First-principles data

At the HSE06 level, monoclinic BiS5Sc3Se (P21/m) (remark: doubtful: it includes the strain energy of another functional's geometry) shows a ΔE_mix vs. P21/m Sc3BiS6 and P21/m Sc3BiSe6 of -0.582 meV/atom.